Relaxed structures from a DFT study of the reaction Ti(CH3CH(CH3)O)4* → Ti(CH3CH(CH3)O)3* + CH3CH(CH3)O* on Si-terminated C54-TiSi2(111) precovered with 4.4 I per nm²

They can include metastable forms and reference structures, such as a clean host or a free molecule. Learned potentials proposed many of the starting structures, and made any amorphous part.

A slab (I8Si64Ti32), relaxed in rev-vdW-DF2 with the first 40 atoms held:
104
Lattice="13.9682 0 0 -5.9337 13.0041 0 0 0 30" pbc="T T F"
Si 10.981 0.555 6
Si 1.509 2.181 6
Si 6.006 3.806 6
Si 10.502 5.432 6
Si 1.03 7.057 6
Si 5.526 8.683 6
Si -3.946 10.308 6
Si 0.551 11.934 6
Si 8.08 1.548 6.934
Si -1.392 3.174 6.934
Si 3.104 4.799 6.934
Si 7.601 6.425 6.934
Si -1.871 8.05 6.934
Si 2.625 9.676 6.934
Si 7.122 11.301 6.934
Si -2.35 12.927 6.934
Ti 13.449 0.798 7.256
Ti 3.977 2.423 7.256
Ti 8.473 4.049 7.256
Ti -0.999 5.674 7.256
Ti 3.498 7.3 7.256
Ti 7.994 8.925 7.256
Ti -1.478 10.551 7.256
Ti 3.019 12.176 7.256
Ti 6.051 0.165 8.19
Ti 10.548 1.791 8.19
Ti 1.076 3.416 8.19
Ti 5.572 5.042 8.19
Ti 10.068 6.667 8.19
Ti 0.597 8.293 8.19
Ti 5.093 9.918 8.19
Ti -4.379 11.544 8.19
Si 1.948 1.04 8.512
Si 6.445 2.666 8.512
Si 10.941 4.291 8.512
Si 1.469 5.917 8.512
Si 5.965 7.542 8.512
Si -3.506 9.168 8.512
Si 0.99 10.793 8.512
Si 5.486 12.419 8.512
Si 8.494 0.478 9.438
Si 12.976 2.104 9.428
Si 8.008 5.329 9.444
Si -1.455 6.983 9.447
Si 3.006 8.604 9.446
Si 7.511 10.222 9.445
Si -1.935 11.852 9.441
Si 3.529 3.716 9.458
Si 4.337 1.31 9.72
Si 8.838 2.927 9.713
Si 3.834 6.199 9.738
Si 8.346 7.804 9.718
Si -1.118 9.44 9.722
Si 3.363 11.076 9.727
Si 7.852 12.705 9.735
Si -0.647 4.568 9.753
Si 10.896 0.646 10.517
Si 1.433 2.293 10.51
Si 5.947 3.889 10.515
Si 5.444 8.778 10.487
Si -4.014 10.43 10.503
Si 0.474 12.036 10.523
Si 10.463 5.553 10.552
Si 0.963 7.123 10.62
Ti 6.809 1.516 11.129
Ti 11.303 3.13 11.121
Ti 1.843 4.733 11.13
Ti 6.333 6.389 11.13
Ti -3.171 8.054 11.089
Ti 1.33 9.633 11.134
Ti 5.852 11.249 11.13
Ti -3.635 12.906 11.108
Ti 3.936 2.518 11.948
Ti 8.405 4.143 11.874
Ti -1.559 10.683 11.944
Ti 13.408 0.864 12.013
Ti -1.048 5.793 12.022
Ti 3.386 7.376 11.993
Ti 7.965 8.976 11.97
Ti 2.94 12.274 11.977
Si -0.782 8.31 12.135
Si 4.693 0.183 12.188
Si 9.183 1.818 12.239
Si -0.219 3.426 12.222
Si 8.815 6.622 12.181
Si 4.213 5.033 12.313
Si 3.747 9.922 12.282
Si 8.27 11.508 12.286
Si 5.604 8.545 12.84
Si 11.054 0.516 12.871
Si 1.622 2.035 12.872
Si 6.144 3.687 12.87
Si 10.565 5.066 12.91
Si -3.858 10.052 12.86
Si 0.627 11.829 12.875
Si 1.104 7.405 13.2
I 3.912 6.163 14.705
I 3.59 11.316 14.746
I 7.884 12.734 14.763
I 3.387 2.095 14.894
I -1.789 5.533 14.892
I 7.381 8.556 14.873
I -2.286 10.387 14.884
I 0.876 8.217 15.64
